{"formula": "RbSiH3", "sg": "P21/m", "case": "neutral H vacancy (site 2 of 2), 30-atom cell", "xc": "r2SCAN", "average outward displacement of the defect's nearest neighbors [Å]": 0.401, "maximum change in position of a host atom [Å]": 0.408}
{"formula": "tetragonal BaCoNiP2", "sg": "I-4m2", "case": "(100) facet, film thickness 5.7 Å", "xc": "r2SCAN", "surface energy γ [J/m^2]": 1.02}